Simulation summary

RPBE predicts that F segregated at the Σ9 (221)[1-10] symmetric tilt grain boundary in bcc Mo (one solute atom per 0.89 nm²) (remark: the same calculation in r2SCAN missed its lab check) has a segregation energy from a substitutional site in bulk Mo (negative if bound) (most stable site) of -2.63 eV.